At the hybrid DFT (HSE06) level, orthorhombic ZnN₂O₂F₄ (Pmmn) shows a calculated least direct gap of 3.09 eV. According to DFT (r2SCAN), the (01-14) surface of Ta6Mo2FeBe3 (P-3m1) has a work function of 4.62 eV.